| Compound | Case | Method | Remark | Electric quadrupole coupling constant C_Q of the O-17 nucleus [MHz] |
|---|---|---|---|---|
| amorphous Ga-Zn mixed oxide with a molar Ga-to-Zn ratio of 5:1 | O atom (bonded to 3 Ga at 1.83 to 1.88 Å), defect-free quenched configuration #5 | HSE06 on r2SCAN geometries | such values missed their lab check; a learned potential made the glass | 6.13 |